Calculated properties

Q: What does PBEsol give for Rh2PdSb (I4/mmm) (remark: without LO-TO splitting)?
A: The highest zone-center phonon is 222 cm-1.

Q: What does r2SCAN give for GaCoMn₂ (F4̄3m) (biaxial ε∥ = +2.4%, (111) plane) (remark: without LO-TO splitting)?
A: The highest zone-center phonon is 285 cm-1.